Calculated properties

(101) Al8Mn4La surface (space group I4/mmm) by r²SCAN → surface formation energy 1.5 J m-2
cubic Laves phase W2Zr, spin-orbit: if heavy by Eliashberg theory (on r2SCAN's linear response, with PBEsol's spin-orbit correction) → superconducting Tc within the isotropic approximation to Eliashberg theory 0.0 K, r2SCAN superconducting critical temperature from the anisotropic Eliashberg equations with any spin–orbit coupling (SOC) correction applied 0.0 K, λ 0.21, logarithmic average phonon frequency ω_log in r2SCAN, including any spin-orbit correction 17.9 meV, linear specific heat coefficient γel (r2SCAN, incl. any SOC correction) 3.62 mJ/(mol K²), λep⟨(ħω)²⟩ in r²SCAN, including any correction for spin–orbit coupling 79 meV² [measured: superconducting temperature 2.16 K]
Pd3Zn (space group P4/mmm) by r²SCAN → cell volume per atom 14 Å3/atom
AlCaSr2O4F (space group Fmmm) by Boltzmann equation in r2SCAN → fractional contribution of intermode tunnelling to κph at T = 300 K from the phonon Boltzmann equation in r2SCAN 25.79 %, ratio of largest to smallest principal lattice thermal conductivity at 300 K from the phonon Boltzmann equation at the r²SCAN level 1.05, κ_lat along the lowest-conductivity axis (T = 300 K, BTE, r²SCAN) 2.31 W/mK, mean relative phonon linewidth at 300 K (r2SCAN) 4.1 %, direction-averaged lattice contribution to the thermal conductivity at 300 K from Boltzmann transport theory at the r2SCAN level 2.37 W/mK